Calculated properties

Crystal, Case, Theory, Remark, Net W growth per cycle (300 °C) [atoms/nm²], Net W growth per cycle (400 °C) [atoms/nm²]
"thermal ALD of tungsten films on W(110) from WOF4, with B2H6 as the second reactant", "doses: 10 Pa for 2 s then 100 Pa for 10 s, with 5 s purges", a mean-field microkinetic model on RPBE//rev-vdW-DF2 (worse than guessing on published processes), "this model missed its lab check; saturation is unsure, as dense layers rebuild the surface; self-limited growth", 12, 12